Calculated properties

When interstitial H near the a-ZrO2/a-Al2O3 interface (0.6 Å into the amorphous Al2O3 from interface 1, bonded to 1 O at charge +1, bonded to 1 Al + 1 Zr at charge -1, Fermi level at the VBM of amorphous ZrO2, against H2 molecules) is calculated with HISS (remark: one site in one model; the H stays a proton, with its electrons on the stack's own atoms; not checked against measurements), the defect formation energy in charge state 0 is 1.45 eV. We ran optB88-vdW//rev-vdW-DF2 on the reaction 2 RuAl(s) + Ru(tmm)(CO)3(g) → Al2O3(s) + 3 Ru(s) + 11/2 C(s) + 3/2 CH4(g) (tmm: trimethylenemethane) (remark: this method missed its lab check, putting depositions too far uphill) and found that its reaction energy (electronic) is -11.56 eV, its reaction Gibbs energy at 200 °C with all gaseous species at partial pressures of 1 bar is -11.00 eV, its reaction Gibbs energy at 300 °C with all gaseous species at partial pressures of 1 bar is -10.88 eV and its reaction Gibbs energy at 400 °C with all gaseous species at partial pressures of 1 bar is -10.75 eV. We ran HSE06-D3(BJ)//r²SCAN+rVV10 on the reaction MoO2Br2 → MoO2Br* + Br* (with one of the surface's OH pulled off it and onto the Mo) on Cu2O(100) with a bridging OH density of 5.6 nm⁻², as a model of the native oxide on Cu (1.43 nm² cell) (remark: r2SCAN+rVV10 missed its lab check on barriers) and found that its E_TS relative to the separated reactants is -0.91 eV. We ran LDA on r²SCAN+rVV10 geometries on a shorted MFM capacitor with a Pca21 Hf0.5Zr0.5O2(001) ferroelectric layer and LaNiO3(001) electrodes (LaO termination) (8 cation planes thick, ordered alloy, cubic perovskite LaNiO3 strained to fit the film, abrupt single-domain model, polarization counted from cubic fluorite) (remark: not checked against measurements; the electrode is strained by up to 6.2%; an electrode reconstructed) and found that its out-of-plane electric field E_film (negative if opposed to the polarization P) is -1.9 MV/cm. We ran r2SCAN on tetragonal (P42/nmc) Hf0.5Zr0.5O2 co-doped with 3.12 at.% Y and 3.12 at.% Ta (cation basis) (stress-free, one quasi-random Hf15Zr15YTaO64 cell) (remark: the same calculation in r2SCAN+rVV10 missed its lab check; functionals disagree widely) and found that its mean static dielectric constant at fixed strain is 89.5, its lowest principal static κ at fixed strain is 18.3, its intermediate principal static dielectric constant at constant strain is 108.8 and its largest principal static relative permittivity ε^S is 141.4. We ran ωB97M-V//ωB97X-D3(BJ) on the dissociation of gas-phase ReBr5⁺ into ReBr4⁺ and Br (remark: not checked against measurements; far from the other functionals) and found that its energy change on dissociation at 0 K is 0.67 eV. When Ru(EtCp)2 adsorbed on Ru(0001) is calculated with rev-vdW-DF2 (remark: this method missed its lab check), the adsorbate binding energy (negative = attractive) is -1.45 eV and the E_form (ref. Ru(s), CH4(g), H2(g)) is 12.67 eV. When cubic SiC (3C, F-43m) with 6.25% of the carbon atoms replaced by nitrogen (3.0×10²¹ cm⁻³) (periodic array of neutral dopants, at the undoped r2SCAN lattice, no spin-orbit coupling) is calculated with HSE06 on r²SCAN geometries (remark: not checked against measurements), the M_rms·V_cell for dopant scattering of electrons (q = 1.44 Å⁻¹, states 0.00 eV from E_c) is 45 eV Å³. We ran optB88-vdW//rev-vdW-DF2 on the conversion of surface-bound BH3 to surface-bound BH2 and one H adatom on Rh(111) with acac preadsorbed at an areal density of 1.3 nm⁻² (1.57 nm² cell, acac: acetylacetonate) (remark: the same calculation in rev-vdW-DF2 missed its lab check on clean surfaces' barriers) and found that its reaction barrier measured from the adsorbed reactant is 0.07 eV. When a free pair of neutral fluorine and magnesium atoms (lowest electronic state found) is calculated with scalar-relativistic r²SCAN, the energy difference ΔE between the second-lowest and lowest electronic configurations found at a separation of 0.5 Å is 0.53 eV and the energy difference ΔE between the second-lowest and lowest electronic configurations found at a separation of 0.8 Å is 0.37 eV. We ran HSE06 on oxygen interstitial defect in a-Ga-Zn-O, Ga/Zn = 1/5 (mean over 3 sites with 2 Ga + 1 Zn around the defect's anion, Fermi level at the conduction band minimum, against ½O2) (remark: a learned potential made the glass; not checked against measurements, and a related check on crystals missed) and found that its formation energy in charge state -2 is -1.40 eV. We ran RPBE+D4 on O at the Cu(111)/bilayer graphene coincidence interface (one solute atom per 0.66 nm², matched at 12:13 surface cells, rotated by 16.1°, graphene strained by -1.5% and -1.5%) (remark: the same calculation in r2SCAN missed its lab check; an idealized interface, with no sites tried inside the graphene) and found that its Rice-Wang strengthening energy per solute atom (positive = strengthening, negative = embrittling), solute remaining on the Cu surface is -0.31 eV. We ran LAK on r²SCAN geometries on SiGe (F-43m) with B replacing 3.12% of the Si atoms (7.3×10²⁰ cm⁻³) (ordered alloy, periodic array of neutral dopants, at the undoped r2SCAN lattice, no spin-orbit coupling) (remark: the same calculation in HSE06 missed its lab check) and found that its optical effective mass of holes m*_opt is 0.335 mₑ and its bare plasma energy is 1.74 eV. We ran r2SCAN on As replacing Se at the coherent twin interface with (111) twin plane in Se1 Zn1 (F-43m) (a rotation twin, charge -1) (remark: not checked against measurements) and found that its dopant segregation energy at the site closest to the fault plane, taken from the side of the polar fault with the lower dopant energy, negative values meaning segregation is favored is 0.019 eV and its minimum segregation energy over sites near the planar fault, for the side of the polar fault on which the defect has the lower energy, negative if bound to the fault is 0.006 eV. When the gas-phase bond fission of AsOCl2 yielding AsOCl + Cl is calculated with B2GP-PLYP-D3(BJ)//ωB97X-D3(BJ) (remark: not checked against measurements), the D_0 is 1.03 eV. When Ca1 Zn5 (P6/mmm) is calculated with RPBE + Boltzmann transport (remark: the same calculation in r2SCAN missed its lab check), the a-axis electron mean free path at 295 K, ρλ/ρ_ph is 7.00 nm, the electron mean free path in the c direction at 295 K, as the ρλ product over the electron-phonon resistivity is 9.28 nm, the current-weighted electron MFP along a at 295 K is 7.70 nm and the c-axis electron mean free path at 295 K (current-weighted average) is 10.4 nm.